r2SCAN+rVV10 run on HfNi6InGa6 (space group R-3m) finished: net magnetization = 0.0 μ_B/atom
r²SCAN run on La8PtUTa6O32 (space group P1) finished: modulus of rigidity = 63 GPa, modulus of elasticity = 164 GPa
r2SCAN+rVV10 run on P2Se3 (diphosphorus triselenide) (space group P21/c), (010) surface finished: surface energy = 0.2 J/m2
r²SCAN run on (01-12) delafossite silver nickelate surface (space group R-3m), slab: large finished: *OOH adsorption energy ΔE from r2SCAN = 3.93 eV
HSE run on Na2HfTeO6 (space group P21/c) finished: calculated direct band gap = 4.86 eV, calculated Eg (with SOC) = 4.86 eV
r²SCAN run on Cs4BaCaH8 (space group P4/nmm) finished: modulus of rigidity = 9 GPa, modulus of elasticity = 23 GPa
r2SCAN+rVV10 run on Rb4SrLa2HfO8 (space group Cmce) finished: average volume per atom = 18 Å^3/atom
r2SCAN+rVV10 run on PbSbTeSeI (space group R-3m) finished: barrier height for layer gliding = 1.17 meV/Å^2, interlayer sliding barrier (at the harder gap if there are two) = 2.52 meV/Å^2
r²SCAN run on BaTh2W6Si6C3 (space group P4/mmm) finished: average volume per atom = 17 Å^3/atom
r²SCAN run on TaN (tantalum mononitride) (space group Pm-3m) finished: E_f = -0.8 eV/atom; vs lab value: TaN (phase not stated): formation enthalpy -58.2 kcal/mol (298 K)
r2SCAN+U run on CsLiNi12Sb2O18 (space group C2/m) finished: modulus of rigidity = 33 GPa, modulus of elasticity = 89 GPa
r2SCAN+rVV10 run on Sr4GeTe2 (space group I-42d), (100) surface finished: surface energy = 0.6 J/m2
r²SCAN run on ScNi4As2 (space group R-3m) finished: net magnetization = 0.0 μ_B/atom
r²SCAN run on Ti6AlGe (space group P-6m2), (30-31) surface finished: surface energy = 2.1 J/m2
r²SCAN run on Zr2Co3Sn2 (space group Pn-3m) (remark: the magnetic order is undecided) finished: net magnetization = 0.4 μ_B/atom
r²SCAN run on bismutohauchecornite (Bi2Ni9S8) finished: modulus of rigidity = 47 GPa, modulus of elasticity = 124 GPa
r2SCAN+rVV10 run on RhAsSe (space group R-3) finished: net magnetization = 0.0 μ_B/atom
r²SCAN run on LaCuSb2 (space group P4/nmm) finished: average volume per atom = 25 Å^3/atom
r²SCAN run on (100) BaCuGa surface (space group P213) finished: surface energy = 0.8 J/m2
r²SCAN run on (0001) LiTlBa2Mg4W2O8(PO4)4 surface (space group R3) finished: semilocal ionisation potential IP = E_vac − EV = 9.51 eV, semilocal EA = 6.88 eV
r2SCAN+U run on Sr5Mn5O13 (space group P4/m), interstitial O finished: binding energy (BE) of one additional O atom = 1.43 eV, relaxation volume of one O interstitial = -1.8 Å³, net spin moment change of the simulation cell after inserting one oxygen atom = 0.00 Bohr magnetons, abs(ΔV) for one added O atom = 1.8 Å³
HSE run on V2O3(SO4)2 (space group P21/c) finished: calculated E_gap = 3.8 eV
r²SCAN run on LiGe2SiP3 (space group Pmc21) finished: net magnetization = 0.0 μ_B/atom
HSE run on MgTiTeO6 (space group P42nm) finished: calculated E_gap = 3.6 eV